compound  symmetry  system  functional  remark  result
amorphous-phase InGaZnO$_4$  -  O atom (neighbours Ga at 1.94 Å (which has 5 O), In at 2.08 Å (6 O), Zn at 2.12 Å (5 O), In at 2.39 Å (6 O); 2.18 Å from the defect) at an O vacancy (charge +2; the missing O was bonded to 1 In and 3 Zn; nearest metals Zn at 2.0 Å, Zn at 2.1 Å, In at 2.3 Å, Zn at 2.6 Å and In at 3.2 Å)  r2SCAN with half a core hole  such values missed their lab check; a learned potential made the glass  O K-edge onset energy relative to that of the same atom in the defect-free cell 0.08 eV; ΔE$_{centroid}$ (O K-edge XAS, relative to the same atom without the defect) 0.05 eV
gaseous Ru(dmbd)(CO)2⁻  -  doublet, anion of: dicarbonyl(2,3-dimethylbutadiene)ruthenium  ωB97X-D3(BJ)  -  zero-point energy 4.341 eV
amorphous In-Ga mixed oxide with a molar In-to-Ga ratio of 3:1  -  In atom (bonded to 6 O; 3.60 Å from the defect) at interstitial H (charge -1; as a hydroxyl; nearest metals In at 2.5 Å, In at 2.7 Å, In at 2.7 Å, In at 2.7 Å and In at 2.8 Å)  LAK on r2SCAN geometries  such values missed their lab check, which had only other elements; a learned potential made the glass; it may ionize in a larger cell; metals trap two of the electrons, and in HSE06 such forms are almost never as stable as charge +1  ¹¹⁵In quadrupolar coupling constant C_Q -179 MHz
AlH(dmap) adsorbed on Cu(111)  -  dmap: 1-dimethylamino-2-propoxide  r2SCAN+rVV10//rev-vdW-DF2  the same calculation in rev-vdW-DF2 missed its lab check  reaction energy of formation from solid aluminum and the gases CH$_4$, H$_2$O, NH$_3$ and H$_2$ 2.26 eV
the Σ93 (825)[11-2] symmetric tilt grain boundary in fcc Ir  -  -  PBEsol  not checked against measurements  separation energy 4.84 J m⁻²
gas-phase reaction InCl3(NH3) → InCl3 + NH3  -  -  a collision-limit estimate on ωB97M(2)//PBE0-D3(BJ)  not checked against measurements  log10 of the upper-bound first-order rate constant (s⁻¹) in the high-pressure limit at 200 °C 3.5; log10 of the upper-bound first-order rate constant (s⁻¹) in the high-pressure limit at 300 °C 5.9; log10 of the upper-bound first-order rate constant (s⁻¹) in the high-pressure limit at 400 °C 7.5
InTaS$_2$  P$\bar{6}$m2, hexagonal  r2SCAN structure  r2SCAN + spin-orbit coupling  -  (ρ₀λ)_a, constant mean free path 17.7 ×10⁻¹⁶ Ω m²; c-axis ρ₀λ figure of merit in the constant-mean-free-path approximation 37.6 ×10⁻¹⁶ Ω m²; ρλ (constant λ, from direction-averaged σ) 21.5 ×10⁻¹⁶ Ω m²
tetragonal BaTiO3  P4mm  Zr on Ba's site  HSE06  the perfect host is probably unstable at 0 K; a further charge may be stable  most positive thermodynamically stable charge state 2 e; lowest stable charge state 0.00 e
reaction SiH$_3$F* → SiH$_3$* + F* on Ru/Si-terminated CsCl-type RuSi(110)  -  -  harmonic transition-state theory on r2SCAN+rVV10//rev-vdW-DF2  the same calculation in rev-vdW-DF2 missed its lab check on barriers; it probably has a faster way to split  200 °C forward rate constant, log10(k/s⁻¹) 0.7; 300 °C forward rate constant, log10(k/s⁻¹) 2.8; 400 °C forward rate constant, log10(k/s⁻¹) 4.3; log10 of the backward rate constant in site⁻¹ s⁻¹ at 300 °C and unit coverages 9.4; log10 of the fraction of gas-phase collisions with the surface that lead to reaction at 300 °C 0.0
C2H5 adsorbed on Mo(111)  -  -  rev-vdW-DF2  -  shortest C–Mo bond length between adsorbate and surface 2.24 Å; longest C-H bond length in the adsorbate 1.13 Å; C-C bond length of the adsorbed species 1.53 Å
gaseous In2(C6H9F3NO)2(Me)4 (C6H9F3NO has SMILES CC(C)(C)N=C([O-])C(F)(F)F)  -  from the crystal with space group P21/c, 2 formula units per primitive cell, hypothetical packing copied from the Al analogue, an ordered model of a disordered crystal  rev-vdW-DF2  -  molecular dipole moment 1.55 D; mean distance between bonded indium and nitrogen atoms 2.442 Å; mean distance between bonded indium and oxygen atoms 2.378 Å; mean distance between bonded indium and carbon atoms 2.152 Å
gaseous BCl3(py)⁺  -  doublet, cation of: trichloro(pyridine)boron  ωB97X-D3(BJ)  -  highest Cl Hirshfeld spin population 0.49; Hirshfeld spin population on the pyridine ligand 0.00